According to r2SCAN-D4//ωB97X-D3(BJ), the reactant complex of the gas-phase oxidative addition RhCl3 + CH3CH2I → Rh(C2H5)Cl3I (singlet) (remark: not checked against measurements; a ground state's spin is unsure) has an enthalpy relative to the separated reactants at 298 K of -86.6 kJ mol⁻¹.

According to PBE0-D3(BJ)//ωB97X-D3(BJ), the Hf(CH3O)4···OH pre-reaction complex for gas-phase abstraction leading to Hf(CH3O)3(HCHO) + H2O (doublet) (remark: not checked against measurements) has an enthalpy relative to the separated reactants at 298 K of -92.2 kJ mol⁻¹.

According to ωB97M-V//ωB97X-D3(BJ), the reactant complex of the gas-phase abstraction Rh(Me-amd)(CO)2 + F → Rh(CH3NC(CH2)NCH3)(CO)2 + HF (doublet; Me-amd: N,N'-dimethylacetamidinate) (remark: not checked against measurements) has an enthalpy relative to the separated reactants at 298 K of -228.2 kJ mol⁻¹.

According to ωB97M-V//ωB97X-D3(BJ), the product complex of the gas-phase reaction Mo(N(CH3)2)4 + Si(NH2)4 → Mo(NHSi(NH2)3)(N(CH3)2)3 + HN(CH3)2 (singlet; second reactant: a molecular model of an amino group; surface modeled: silicon nitride) (remark: not checked against measurements) has an enthalpy relative to the separated reactants at 298 K of -28.3 kJ mol⁻¹.

According to PW6B95-D3(BJ)//ωB97X-D3(BJ), the reactant complex of the gas-phase oxidative addition Cu(acac) + HCl → CuH(acac)Cl (singlet; acac: acetylacetonate) (remark: not checked against measurements) has an enthalpy relative to the separated reactants at 298 K of -52.2 kJ mol⁻¹.

At the r2SCAN-D4//ωB97X-D3(BJ) level, the exit-channel complex of the gas-phase RhH2Cl + AlH3 → RhH3 + AlH2Cl ligand exchange (singlet) (remark: not checked against measurements) shows an enthalpy relative to the separated reactants at 298 K of -308.5 kJ mol⁻¹.

At the PBE0-D3(BJ)//ωB97X-D3(BJ) level, the product complex of the gas-phase ligand exchange Co(Me-amd)2 + SiH2Cl2 → Co(Me-amd)Cl + SiH2ClN(C(CH3)(NCH3))(CH3) (quartet; Me-amd: N,N'-dimethylacetamidinate) (remark: not checked against measurements) shows an enthalpy relative to the separated reactants at 298 K of -105.2 kJ mol⁻¹.

At the PW6B95-D3(BJ)//ωB97X-D3(BJ) level, the Ta(CH3)3Cl2···CF3 pre-reaction complex for gas-phase abstraction leading to Ta(CH2)(CH3)2Cl2 + CHF3 (doublet) (remark: not checked against measurements) shows an enthalpy relative to the separated reactants at 298 K of -7.2 kJ mol⁻¹.